crystal	symmetry	case	theory	result	measured
AlGa3N4	P-43m	B substituting for Al, 1 in 4	HSE06@PBE	computed widest gap near the Fermi level 3.684 eV; computed gap between filled and empty levels 3.684 eV	Al0.25Ga0.75N (alloy, amorphous): optical gap 4.1 eV (film, from transmission cutoff near 300 nm, UV-visible transmission)
TiZrCN	P4/mmm	titanium-site niobium (Nb_Ti), 1 in 8	PBEsol	density of states within about 0.4 eV of the Fermi level 0.329 states/eV per atom	-